Relaxed structures from a DFT study of the aqueous oxidation of the Si-Ge bond of SiH(OH)2-GeH3 (a cluster model of SiGe) by H2O2 with F⁻; 3 further explicit waters, its parts already together, multistep oxidation

They can include metastable forms and fragments. Learned potentials proposed many of the starting structures.

The reactants' complex (1 F, 1 Ge, 14 H, 7 O and 1 Si atoms, charge -1, singlet), relaxed in B3LYP-D4 in a continuum of water:
24
pbc="F F F"
O 0.452 0.752 1.562
Si 1.821 -0.087 1.174
O 2.025 -0.203 -0.459
Ge 1.744 -2.265 2.167
O 0.062 -1.403 -1.883
O -0.938 -2.072 -1.089
F -1.615 -0.407 0.725
O -2.185 1.655 -0.821
O -1.315 0.509 -3.097
O -0.042 3.137 0.245
H -0.415 0.296 1.287
H 2.963 0.714 1.669
H 1.315 -0.669 -0.976
H 3.028 -3.07 1.862
H 0.548 -3.089 1.641
H 1.608 -2.182 3.704
H -0.463 -0.716 -2.397
H -1.166 -1.405 -0.364
H -2.048 0.874 -0.224
H -1.498 2.291 -0.521
H -1.682 0.983 -2.299
H -2.09 0.185 -3.581
H -0.298 3.821 0.881
H 0.192 2.351 0.794

The products' complex (1 F, 1 Ge, 14 H, 7 O and 1 Si atoms, charge -1, singlet), relaxed in B3LYP-D4 in a continuum of water:
24
pbc="F F F"
O 1.051 -2.202 -0.728
Si -0.513 -2.027 -0.303
O -0.741 -1.702 1.287
Ge -2.817 -0.026 -1.165
O 2.894 0.34 1.774
O -1.178 -0.834 -1.224
F 2.659 -0.241 -0.722
O 0.194 0.605 2.232
O 0.728 1.198 -1.752
O -0.365 2.566 0.347
H 1.696 -1.424 -0.719
H -1.178 -3.317 -0.556
H -0.41 -0.828 1.65
H -2.897 0.739 0.163
H -3.866 -1.145 -1.261
H -2.813 0.9 -2.386
H 2.848 0.096 0.803
H 0.043 0.498 -1.729
H -0.044 1.321 1.595
H 1.174 0.511 2.135
H 1.529 0.735 -1.385
H 0.044 2.124 -0.443
H -1.318 2.545 0.173
H 3.28 -0.432 2.213

An intermediate (1 F, 1 Ge, 14 H, 7 O and 1 Si atoms, charge -1, singlet), relaxed in B3LYP-D4 in a continuum of water:
24
pbc="F F F"
O -2.326 -0.362 -0.68
Si -2.742 -1.72 0.026
O -1.631 -2.321 1.084
Ge 1.415 -0.787 1.509
O 0.491 -1.414 -1.694
O -0.278 -0.284 -2.153
F -2.95 -2.896 -1.099
O 0.453 1.988 -1.209
O 2.849 2.093 -0.252
O -1.222 1.641 0.653
H -1.159 -0.342 -1.592
H -4.033 -1.693 0.74
H -0.711 -1.972 1.013
H 2.848 -0.119 1.238
H 1.88 -1.535 2.838
H 0.819 0.491 2.268
H 0.706 -1.207 -0.737
H -0.207 1.945 -0.399
H 1.407 2.019 -0.846
H 0.302 1.08 -1.659
H 2.943 1.301 0.319
H 3.526 1.99 -0.941
H -1.696 0.866 0.215
H -0.684 1.238 1.359

An intermediate (1 F, 1 Ge, 14 H, 7 O and 1 Si atoms, charge -1, singlet), relaxed in B3LYP-D4 in a continuum of water:
24
pbc="F F F"
O -0.049 1.124 0.92
Si 1.117 1.179 -0.349
O 1.136 -0.573 -0.501
Ge 0.208 1.582 -2.544
O -0.495 -2.043 2.231
O -0.557 -0.73 2.825
F 1.179 2.954 -0.134
O -1.43 -1.88 -0.437
O -2.598 0.658 -0.17
O 2.071 -2.003 1.522
H -0.19 1.995 1.324
H 2.572 1.154 -0.04
H 1.808 -1.465 0.716
H -0.339 0.322 -3.268
H -0.968 2.598 -2.529
H 1.247 2.197 -3.523
H -1.198 -1.999 0.51
H -0.379 -0.108 2.065
H -1.955 -1.05 -0.445
H 0.266 -1.004 -0.637
H -2.638 1.173 -0.991
H -1.735 0.902 0.233
H 2.441 -2.829 1.175
H 0.485 -2.155 2.047

An intermediate (1 F, 1 Ge, 14 H, 7 O and 1 Si atoms, charge -1, singlet), relaxed in B3LYP-D4 in a continuum of water:
24
pbc="F F F"
O 1.971 -0.017 -2.414
Si 1.171 -1.425 -2.479
O 0.068 -1.613 -1.298
Ge -1.75 0.019 2.61
O 1.911 -0.897 1.57
O 0.711 -1.634 1.27
F 2.259 -2.624 -2.349
O -0.666 2.289 -0.041
O -2.103 0.17 -1.07
O 1.79 1.241 -0.09
H 1.958 0.507 -1.561
H 0.524 -1.595 -3.781
H 0.338 -1.615 -0.331
H -3.031 -0.045 1.644
H -1.635 1.619 2.546
H -2.601 -0.002 3.96
H 1.859 -0.107 0.963
H -0.025 -1.147 1.789
H -1.195 1.574 -0.478
H -0.963 2.253 0.886
H -1.395 -0.501 -1.183
H -2.528 -0.063 -0.224
H 0.891 1.681 -0.049
H 2.44 1.932 0.108
